Calculated properties

formula  system  method  remark  segregation energy at the most stable site, relative to an interstitial site in bulk Ir (negative = favorable segregation) [eV]
N at the Σ9 (114)[1-10] symmetric tilt grain boundary in fcc Ir  one solute atom per 1.25 nm²  RPBE  the same calculation in r2SCAN missed its lab check  -1.42